{"compound": "LaAuO3", "space_group": "Ama2, no. 40", "method": "HSE06+BSE", "remark": "doubtful", "binding energy of the lowest direct exciton [eV]": 1.213, "energy of the lowest bright exciton [eV]": 2.886}
{"compound": "Sr2MgZnP2F2", "space_group": "P21/m", "system": "2 + 2 superlattice", "method": "HSE06+BSE", "binding energy of the lowest direct exciton [eV]": 0.404}
{"compound": "YAgO2", "space_group": "P63/mmc, no. 194", "method": "HSE06+BSE", "binding energy of the lowest direct exciton [eV]": 0.544, "refractive index at 589 nm with excitons": 2.316}
{"compound": "SiGeO4", "space_group": "P21, no. 4", "system": "(2,2) superlattice", "method": "HSE06+BSE", "binding energy of the lowest direct exciton [eV]": 1.469, "refractive index at 589 nm with excitons": 1.656}
{"compound": "SiGeS4", "space_group": "I-4", "system": "1 + 1 superlattice", "method": "G0W0+BSE", "binding energy of the lowest direct exciton [eV]": 0.547, "energy of the lowest bright exciton [eV]": 3.888, "refractive index at 589 nm with excitons": 2.404}
{"compound": "ZrSeHI", "system": "sheet", "method": "HSE06+BSE", "binding energy of the lowest direct exciton [eV]": 0.746, "energy of the lowest bright exciton [eV]": 1.915}
{"compound": "CsRbC2N2", "space_group": "Pc", "system": "2 + 2 superlattice", "method": "HSE06+BSE", "binding energy of the lowest direct exciton [eV]": 2.382, "energy of the lowest bright exciton [eV]": 4.572, "onset of strong absorption (10 per μm) [eV]": 4.492, "reflectance at 589 nm [%]": 6.185, "refractive index at 589 nm": 1.662}
{"compound": "germanium(IV) sulfide", "space_group": "I-42d, no. 122", "method": "G0W0+BSE", "binding energy of the lowest direct exciton [eV]": 0.569, "energy of the lowest bright exciton [eV]": 3.881, "refractive index at 589 nm with excitons": 2.451, "expt.": "GeS2 (amorphous): refractive index 2.2 (at 589 nm)"}
{"compound": "GaNbO4", "space_group": "P2/c", "method": "HSE06+BSE", "binding energy of the lowest direct exciton [eV]": 0.501, "refractive index at 589 nm with excitons": 2.352}
{"compound": "ZrTiGe2O8", "space_group": "I-4m2, no. 119", "system": "(1,1) superlattice", "method": "G0W0+BSE", "binding energy of the lowest direct exciton [eV]": 0.677, "energy of the lowest bright exciton [eV]": 4.214, "refractive index at 589 nm with excitons": 2.276}
{"compound": "RbKO2", "space_group": "C2/m", "system": "2 + 2 superlattice", "method": "HSE06+BSE", "binding energy of the lowest direct exciton [eV]": 2.638}
{"compound": "aluminum orthovanadate", "space_group": "Fd-3m, no. 227", "method": "HSE06+BSE", "binding energy of the lowest direct exciton [eV]": 1.401, "energy of the lowest bright exciton [eV]": 3.502, "refractive index at 589 nm with excitons": 2.212}
{"compound": "tetragonal lanthanum orthovanadate", "method": "HSE06+BSE", "remark": "doubtful", "binding energy of the lowest direct exciton [eV]": 1.072, "energy of the lowest bright exciton [eV]": 3.954, "refractive index at 589 nm with excitons": 2.113}
{"compound": "LaCmBr3Cl3", "space_group": "P-6", "system": "1 + 1 superlattice", "method": "HSE06+BSE", "remark": "doubtful", "binding energy of the lowest direct exciton [eV]": 0.965, "energy of the lowest bright exciton [eV]": 4.254, "refractive index at 589 nm with excitons": 2.059}
{"compound": "Sc2VPO8", "space_group": "P2/c, no. 13", "system": "(2,2) superlattice", "method": "HSE06+BSE", "binding energy of the lowest direct exciton [eV]": 1.011, "refractive index at 589 nm with excitons": 2.133}
{"compound": "xenotime-type scandium orthophosphate", "method": "HSE06+BSE", "binding energy of the lowest direct exciton [eV]": 1.106, "energy of the lowest bright exciton [eV]": 5.894, "refractive index at 589 nm with excitons": 1.932}
{"compound": "lanthanum orthotantalate", "space_group": "P2/c, no. 13", "method": "HSE06+BSE", "remark": "doubtful", "binding energy of the lowest direct exciton [eV]": 0.897, "refractive index at 589 nm with excitons": 2.168}
{"compound": "LaLuV2O8", "space_group": "I-4m2, no. 119", "system": "(1,1) superlattice", "method": "HSE06+BSE", "remark": "doubtful", "binding energy of the lowest direct exciton [eV]": 1.124, "energy of the lowest bright exciton [eV]": 3.884, "refractive index at 589 nm with excitons": 2.150}
{"compound": "rock salt strontia", "method": "G0W0+BSE", "binding energy of the lowest direct exciton [eV]": 0.420, "energy of the lowest bright exciton [eV]": 4.772, "refractive index at 589 nm with excitons": 2.019, "expt.": "refractive index 1.87 (at 589.3 nm, 293 K)"}
{"compound": "ScHBr2", "space_group": "P63/mmc, no. 194", "method": "HSE06+BSE", "binding energy of the lowest direct exciton [eV]": 0.518, "energy of the lowest bright exciton [eV]": 3.208, "refractive index at 589 nm with excitons": 2.567}
{"compound": "3R-silver aluminum oxide", "method": "HSE06+BSE", "binding energy of the lowest direct exciton [eV]": 0.455, "energy of the lowest bright exciton [eV]": 3.859, "refractive index at 589 nm with excitons": 2.477}